Formula & Symmetry & Case & Theory & Remark & Result \\
\hline
Ca$_4$TiN$_4$ & #2 & O atom occupying a N lattice site, 2i Wyckoff site with reduced coordinates (0.12, 0.17, 0.57) & r2SCAN with HSE06 band edges & - & emission FWHM at room temperature for hole capture in charge state 0 0.47 eV \\
Cu2ScGaO4 & P-3m1 & Co on Sc's site & HSE06 & - & acceptor ionization energy (0/-) 0.82 eV; acceptor level (0/-) below E$_c$ 1.70 eV \\
Chevrel-phase BaMo$_6$S$_8$ & - & - & r2SCAN & - & first-neighbor distance r(Mo–S) 2.39 Å; first-neighbor distance r(Ba–S) 2.99 Å \\
Lu2Ti4O11 & C2/c & interstitial Lu & r2SCAN with HSE06 band edges & further charges may be stable & zero-phonon transition energy for hole capture by the q = +2 defect 3.69 eV; structural relaxation energy after a defect of charge +2 captures a hole 0.68 eV; mean phonon energy ħω for hole capture at q = +2 76 meV; Huang–Rhys factor (lower bound) for hole capture in the +2 charge state 9.0; classical barrier for nonradiative hole capture in charge state +2 3.29 eV; free-to-bound emission peak (radiative hole capture, initial q = +2) 3.00 eV \\